Simulation summary

DFT-HSE06 run on ruarsite (RuAsS) in P21/c finished: calculated band gap = 1.56 eV [experiment: optical gap = 1.2 eV (arsenopyrite type, 298 K, approximate, diffuse reflectance)]
DFT-r2SCAN run on MnCo5 in Cmmm finished: calculated band gap = 0.00 eV